Compound & Space group & System & Functional & Remark & Result \\
\hline
LaIrO$_{3}$ & Pnma & - & r2SCAN & - & strongest infrared line 549 cm-1; strongest infrared line's intensity 769 km/mol; total infrared intensity 3424 km/mol; highest polar longitudinal frequency 622 cm-1 \\
LaAg$_{5}$F$_{8}$ & I$\bar{4}$m2 & p-type carriers & r2SCAN with spin–orbit coupling & The undoped crystal's own electrons and holes change the coefficient by 10 μV/K or more up to 10¹⁹ per cm³ at 900 K, and the second set's often at heavier doping and lower temperature too. Those values hang on the gap, and on giving electrons and holes the same relaxation time. r2SCAN usually makes a gap too narrow. HSE06 gives these bands a gap of 2.62 eV; The holes are so heavy that they may hop rather than move in bands, which the calculation assumes & Seebeck coefficient at 600 K (doping 1e+18 per cm³) 803 μV/K; Seebeck coefficient at 600 K (doping 1e+19 per cm³) 604 μV/K; Seebeck coefficient at 600 K (doping 1e+20 per cm³) 406 μV/K; Seebeck coefficient at 600 K (doping 1e+21 per cm³) 204 μV/K \\
SrPtTeO$_{6}$ & P312 & calculated at 300 K & r2SCAN & - & frequency below which heat is carried (50%) 73 cm-1; frequency below which heat is carried (90%) 171 cm-1 \\
orthorhombic calcium dihydride & - & Ca 2p, reference: calcium, in space group 225 & r2SCAN & - & binding energy from the valence band top 344.65 eV; binding energy shift -1.55 eV; initial state part of the shift -3.47 eV; screening part of the shift 1.92 eV \\
monoclinic CuF2 & P21/c & - & r2SCAN & - & rms displacement at 298 K (Cu, a) 0.093 Å; rms displacement at 298 K (Cu, b) 0.102 Å; rms displacement at 298 K (Cu, c) 0.082 Å; rms displacement at 298 K (F, a) 0.111 Å; rms displacement at 298 K (F, b) 0.126 Å; rms displacement at 298 K (F, c) 0.107 Å \\
Bi2OSe2 & Cmc21 & - & HSE06 & - & electronic permittivity 11.7; refractive index 3.42; birefringence 0.450; reflectance below the gap 0.299; electronic polarisability 22.8 Å³ per formula unit \\
Sr$_{3}$Co(CN)$_{3}$ & P6$_{3}$/m & - & r2SCAN with spin–orbit coupling & The undoped crystal's own electrons and holes change the coefficient by 10 μV/K or more up to 10¹⁸ per cm³ at 900 K, and the second set's often at heavier doping and lower temperature too. Those values hang on the gap, and on giving electrons and holes the same relaxation time. r2SCAN usually makes a gap too narrow. HSE06 gives these bands a gap of 1.68 eV & undoped Seebeck coefficient (a, 900 K) -516 μV/K; undoped Seebeck coefficient (c, 900 K) -307 μV/K \\
Ba$_{2}$CuHgO$_{4}$ (Hg-1201) & P4/mmm & - & r2SCAN & - & mean phonon frequency (Ba) 109 cm-1; mean phonon frequency (Cu) 220 cm-1; mean phonon frequency (Hg) 83 cm-1; mean phonon frequency (O) 340 cm-1 \\
AgCuHgSiS$_{4}$ & I$\bar{4}$ & - & r2SCAN & - & largest longitudinal e 0.47 C/m²; largest longitudinal d 8.6 pC/N; largest shear d 21.3 pC/N; size of hydrostatic d 0.0 pC/N; largest longitudinal g 66.4 mV m/N; largest thickness coupling k2 1.6 % \\
CaSb2F12 & P-1 & - & r2SCAN+rVV10 & - & isochoric specific heat at 298 K 0.591 J/(g K) \\
TiGeSb & P4/nmm & - & r2SCAN & - & plasma energy 4.1 eV; root mean square Fermi speed 0.54 ×10⁶ m/s; states of both spins at Fermi level 0.41 per eV per atom; electron phonon coupling lambda 0.34; transport electron phonon coupling 0.37; phonon energy below which half of the transport coupling lies 24 meV \\
La$_{2}$Co$_{2}$AlC & Immm & - & r2SCAN & - & rms displacement along one axis at 0 K (La) 0.038 Å; rms displacement along one axis at 0 K (Co) 0.045 Å; rms displacement along one axis at 0 K (Al) 0.054 Å; rms displacement along one axis at 0 K (C) 0.060 Å \\